AgCo2NiF8 (Cmmm)
functional: HSE
remark: not the ground state
calculated electronic band gap: 0.00 eV

AuCuF6 (P21/c), (010) surface, 13.8 Å film
functional: HSE
calculated electronic band gap: 0.00 eV

Mg2HgS3 (Fdd2), (010) surface, 12.1 Å film
functional: r²SCAN
calculated electronic band gap: 2.48 eV

Ti3AuAl2 (Cmmm), (100) face, 7.8 Å film
functional: r2SCAN+D3(BJ)+SOC
calculated electronic band gap: 0.00 eV

Rb2WClI2Br3 (Fmm2)
functional: HSE
remark: doubtful
calculated electronic band gap: 0.26 eV

zirconium monogermanide (Cmcm), (010) face, 10.1 Å film
functional: HSE
calculated electronic band gap: 0.00 eV
experimental value: bulk ZrGe (Pnma): band gap 0 eV (metallic, no gap)

Pt2Ni2Cu5Al (C2), (100) surface, 8.4 Å film
functional: HSE
calculated electronic band gap: 0.00 eV

YRh2B2C (I4/mmm)
functional: TM
calculated electronic band gap: 0.00 eV

RbO4Br (Pnma)
functional: MGGAC
calculated electronic band gap: 5.13 eV

HfCrP (Pnma)
functional: HSE
calculated electronic band gap: 0.00 eV

CoPt2Al4 (C2/m)
functional: HISS
calculated electronic band gap: 0.00 eV

SrTiSn3 (P63/mmc), (11-20) face, 6.9 Å film
functional: HSE
calculated electronic band gap: 0.00 eV

KCO2H (Cmcm)
functional: HSE
calculated electronic band gap: 6.22 eV

InAl2P3 (Cc)
functional: HSE
calculated electronic band gap: 2.34 eV

ordered In3Se0.25S0.75 (R-3m)
functional: HSE
calculated electronic band gap: 0.00 eV

ordered Hg0.75Zn0.25Te (I-42m), (100) face, 16.0 Å film
functional: r2SCAN+D3(BJ)-ATM
calculated electronic band gap: 0.97 eV

Ir3Zn7 (C2/m), (100) surface, 20.0 Å film
functional: LDA
calculated electronic band gap: 0.00 eV

Ag2Al (Cm)
functional: HISS
calculated electronic band gap: 0.00 eV

tantalum monoarsenide (P63/mmc), (10-10) face, 11.6 Å film
functional: r²SCAN
calculated electronic band gap: 0.00 eV

Sc3Pd2In3 (P-62m), (10-10) face, 19.2 Å film
functional: r²SCAN
calculated electronic band gap: 0.00 eV

Ba2Mg4SbAsBi2 (Cm)
functional: GGA-PBEsol
calculated electronic band gap: 0.65 eV

BaPt2Cu3 (P6/mmm)
functional: r2SCAN+SOC
calculated electronic band gap: 0.00 eV

MgLaPd2Ge2, (10-10) film, about 8 Å thick (on the ordered crystal's own axes), with Ni for the outermost Pd
functional: r²SCAN
calculated electronic band gap: 0.00 eV

ScFe4As2 (P42/mnm), (100) face, 10.4 Å film
functional: r²SCAN
calculated electronic band gap: 0.00 eV

Hf4Ru3Ir (I4/mmm), (100) face, 6.8 Å film
functional: HSE
calculated electronic band gap: 0.00 eV

Cs2LiFeCl6, (110) film, about 14 Å thick
functional: HSE
remark: not the ground state
calculated electronic band gap: 2.63 eV

Au2HgSiSSe3 (Cm)
functional: PBEsol+D3
calculated electronic band gap: 0.44 eV

BaZn2Sb2 (P-3m1), (11-20) face, 9.1 Å film
functional: HSE
calculated electronic band gap: 1.22 eV

YScIn2N4 (P4mm), (110) surface, 4.7 Å film
functional: HSE
calculated electronic band gap: 1.47 eV

Li2RaGeSe4 (I-42m), (100) surface, 3.5 Å film
functional: N12-SX
calculated electronic band gap: 2.67 eV

BaRu2Ge2 (Fddd), (010) face, 7.9 Å film
functional: GGA-PBEsol
calculated electronic band gap: 0.00 eV

Ti2Ru3Sb2 (R3m)
functional: HSE
calculated electronic band gap: 1.10 eV